Within PBE0-D3(BJ) on r2SCAN+rVV10 geometries, one triplet O2 molecule in hydrogenated amorphous silicon carbide (SiC:H) with 42% H (modelled as Si40C44H60) (at one cell's bottleneck, centred 1.46 Å from the nearest atom of the undisturbed glass, closest contact O to H 2.11 Å) (remark: not checked against measurements; the glass is a bond-switching model; the search can miss sites where the gas takes an electron or reacts; the gas is partly an ion, which semilocal DFT favours; another electronic state may be lower) is found to have a percolation barrier for permeation through the glass, measured from the free gas of 1.79 eV and a migration energy Em (deepest site to the peak of the lowest-barrier path across the glass) of 1.51 eV.
MoCl5 adsorbed on a full inhibitor layer of (dimethylamino)trimethylsilane (bound by SiMe3(NMe2) → SiC3H9* + C2H6N*; 1.3 per nm²), less one molecule per cell, on clean TiSi2(001) with the C54 structure (surface cell area 1.57 nm², p = 10 Pa) was studied in transition-state theory on optB88-vdW//r2SCAN+rVV10 (remark: not checked against measurements; the inhibitors move aside, over an unknown barrier; the slab has a lower form; with estimated vibrations), where its base-10 logarithm of the equilibrium fractional coverage of the intact adsorbate at 400 °C, without reactions equals 0.0.
Within ωB97M-V/SMD//B3LYP-D4, the cleavage of the Si–N bond of the silicon nitride cluster model Si(OH)3-NH2 by HCl in aqueous solution (with 3 extra water molecules treated explicitly, 1 mol L⁻¹ preassembled etchant, via an associative pathway) (remark: this method missed its lab check) is found to have a relative electronic energy of the pre-reactive complex (separated reactants set to zero) of -90.7 kJ/mol, an Eel(TS1, Si-Cl formation) − Eel(separated reactants) of -67.2 kJ/mol, an electronic energy ΔE of the addition intermediate referenced to the free reactants of -77.4 kJ/mol, an electronic energy of TS2 (Si-N bond cleavage) relative to the separated reactants of -32.0 kJ/mol and a ΔEel(separated reactants → product complex) of -68.2 kJ/mol.
migration of the B atom deeper into tetragonal MoSi2 at its Si-terminated (112) surface (B areal density 1.2 nm⁻², from the energetically preferred site in the top 2.15 Å to that 2.15–4.3 Å below the surface) was studied in RPBE on rescaled rev-vdW-DF2 geometries (remark: not checked against measurements; a lower route may have been missed), where its overall activation barrier Ea (not ZPE-corrected) equals 1.46 eV.
a threefold-coordinated N with a dangling bond (bonded to three Ga) near the Al2SiO5/GaN(0001) interface (1.1 Å into the GaN from interface 2, the N face, (000-1), of GaN against Al2SiO5, total charge 0, reaction: N• + H2 → N-H + H) was studied in LC-ωPBE (remark: one path at one site in one model; the released atom ends up bonded, not free; a doubtful saddle; no saddle lies above both ends; not checked against measurements), where its reverse activation energy equals 1.01 eV.
Sn on In's site with added H near the interface of amorphous Al2O3 on bixbyite In2O3(001) (0.9 Å into the bixbyite In2O3 from interface 1) was studied in r2SCAN (remark: one site in one model; not checked against measurements), where its binding energy (positive if bound) relative to interstitial H 7.3 Å into the bixbyite In2O3 (Fermi level at the VBM of bixbyite In2O3) equals 0.04 eV, its binding energy (positive if bound) relative to interstitial H 7.3 Å into the bixbyite In2O3 (Fermi level at mid-gap of bixbyite In2O3) equals 0.04 eV and its binding energy (positive if bound) relative to interstitial H 7.3 Å into the bixbyite In2O3 (Fermi level at the CBM of bixbyite In2O3) equals 0.04 eV.
the elementary step Mo(OH)Cl2* → Mo(OH)Cl* + Cl* on β-Mo2N(001) (Mo/N termination) was studied in harmonic transition-state theory on r2SCAN+rVV10//rev-vdW-DF2 (remark: the same calculation in rev-vdW-DF2 missed its lab check on barriers), where its log10 of the forward rate coefficient in s⁻¹ at 200 °C equals 12.2, its log10 of the forward rate coefficient in s⁻¹ at 300 °C equals 12.3, its log10 of the forward rate coefficient in s⁻¹ at 400 °C equals 12.3 and its log10 of the reverse rate coefficient in s⁻¹ per surface site at 300 °C, for unit coverages of the reacting species equals 10.7.
Within transition-state theory on ωB97M-V//PBE0-D3(BJ) with Lindemann falloff, the gas-phase reaction Hf(CH3)2Cp2 → Hf(CH2)Cp2 + CH4 (remark: this method missed its lab check on main-group rates) is found to have a log10(k/s⁻¹) at 300 °C and 100 Pa N2 of -5.1.